{"formula": "interstitially dissolved N at the [1-10] symmetric tilt Σ3 (112) grain boundary in CsCl-type RhAl", "case": "one solute atom per 0.87 nm²", "xc": "DFT-PBEsol", "remark": "not checked against measurements", "E_seg at the most stable site, relative to a bulk RhAl interstitial site (negative = bound) [eV]": -1.99}